Compound, Symmetry, Case, Theory, Mean outward shift of the defect site's first shell of neighbours [Å], Largest shift of a host atom [Å]
orthorhombic La2Au3Sb, "Pmm2, #25", "neutral antimony monovacancy, (001) biaxial strain ε = +1% (indexed on the ordered crystal's axes), 24 atoms per cell", GGA-PBE, -0.240, 0.289
wolframite-type scandium tantalate, "P2/c, #13", "neutral scandium monovacancy, periodic cell with 24 atoms", r²SCAN, 0.114, 0.260
Sn4SSe7, Pm, "neutral S-on-Sn antisite (site 3 of 4), 24-atom cell", r²SCAN+D3(BJ), -0.060, 0.166
hexagonal Ru5Pt, "P-6m2, #187", "neutral ruthenium monovacancy (site 2 of 3), 24-atom simulation cell, +1.5% equibiaxial strain parallel to (0001)", GGA-PBE, -0.039, 0.116
orthorhombic HfZrTi2Si8, "Amm2, #38", "neutral silicon monovacancy (site 6 of 6), periodic cell with 36 atoms", r²SCAN, -0.016, 0.094
monoclinic Ge6Si, "C2/m, #12", "neutral silicon monovacancy, periodic cell with 56 atoms", GGA-PBE, -0.524, 1.817
LaAu2, Imma, "neutral Au vacancy, 24-atom cell", GGA-PBE, -0.213, 0.228
monoclinic ordered Ge1.5Si1.5N4, "C2, #5", "neutral germanium monovacancy (site 1 of 2), periodic cell with 28 atoms", GGA-PBEsol, 0.056, 0.147
tetragonal ordered AuCl0.5Br0.5, "I41md, #109", "neutral chlorine-on-bromine antisite, 32-atom simulation cell, -2.4% equibiaxial strain parallel to (001)", GGA-PBE, -0.052, 0.067
HfWSn2Si4O16, P-4m2, "neutral Hf-on-Si antisite (site 2 of 3), 24-atom cell", GGA-PBEsol, 0.229, 0.671
cubic manganese thiochromite, "Fd-3m, #227", "neutral chromium-on-manganese antisite, periodic cell with 28 atoms", GGA-PBEsol, -0.011, 0.014
orthorhombic HfTa2Ge6, "C222, #21", "neutral tantalum monovacancy, periodic cell with 36 atoms", GGA-PBEsol, -0.057, 0.133
Pt2Ni6GeSi3, Pm, "neutral Pt vacancy (next to 7 Ni, 1 Pt and 5 Si), 24-atom cell", GGA-PBEsol, -0.064, 0.297
tetragonal tricobalt tetrasulfide, "I41/amd, #141", "neutral cobalt monovacancy (4-fold site), periodic cell with 28 atoms", GGA-PBEsol, 0.025, 0.048
tetragonal Mg3S2Se, "I-4m2, #119", "neutral selenium monovacancy, periodic cell with 30 atoms", GGA-PBEsol, -0.300, 0.303
rhombohedral ordered In0.5Al0.5Sb, "R3m, #160", "neutral indium monovacancy, periodic cell with 28 atoms", GGA-PBEsol, -0.476, 0.565